DFT results

We ran HSE06 on Fe2Ni3Pt in P4/mmm (remark: doubtful: it relaxed to a cell whose proportions differ from the given one's by over 8%) and found that its density of states N(E) averaged over approximately E<sub>F</sub> ± 0.2 eV is 0.336 states/eV per atom, its near-E<sub>F</sub> spin polarization is -36.53 % and its max. atomic spin moment m<sub>s</sub> is 3.450 μ_B.
When ordered YTe<sub>0.5</sub>S<sub>0.5</sub> in R3m, rhombohedral is calculated with TM (remark: doubtful: the average over energy may be far from the value at the Fermi level itself, and can even change the other way), the density of states N(E) averaged over approximately E<sub>F</sub> ± 0.2 eV is 0.186 states/eV per atom.
When intermetallic AlSn<sub>3</sub>Cu<sub>2</sub> in Fmm2, orthorhombic (-1.2% uniaxial strain along [010]) is calculated with PBEsol+D3, the density of states N(E) averaged over approximately E<sub>F</sub> ± 0.2 eV is 0.367 states/eV per atom.
We ran r2SCAN on the cadmium lutetium nitride CdLu<sub>3</sub>N in Pm-3m, cubic and found that its density of states N(E) averaged over approximately E<sub>F</sub> ± 0.2 eV is 0.307 states/eV per atom, its G<sub>VRH</sub> is 78.63 GPa, its Young's modulus E in the Hill approximation is 186.8 GPa, its C<sub>11</sub> is 200.0 GPa, its C<sub>12</sub> is 49.85 GPa and its C<sub>44</sub> is 81.10 GPa.
When Sc2SeS in R-3m is calculated with SCAN+rVV10, the density of states N(E) averaged over approximately E<sub>F</sub> ± 0.2 eV is 0.483 states/eV per atom and the average Fermi velocity is 4.163 10⁵ m/s.
When ordered Cd<sub>0.5</sub>Zn<sub>0.5</sub>GeBi<sub>2</sub> in I-4, tetragonal is calculated with PBEsol, the density of states N(E) averaged over approximately E<sub>F</sub> ± 0.2 eV is 0.135 states/eV per atom.
We ran r2SCAN on MoIr2Al in P4/mmm and found that its density of states N(E) averaged over approximately E<sub>F</sub> ± 0.2 eV is 0.269 states/eV per atom and its average Fermi velocity is 7.572 10⁵ m/s.
When the nickel iron zinc nitride NiFe<sub>2</sub>ZnN in P4/mmm, tetragonal is calculated with r²SCAN+SOC, the density of states N(E) averaged over approximately E<sub>F</sub> ± 0.2 eV is 0.475 states/eV per atom, the max. atomic spin moment m<sub>s</sub> is 2.568 μ_B and the maximum on-site orbital magnetic moment (absolute value) is 0.035 μ_B.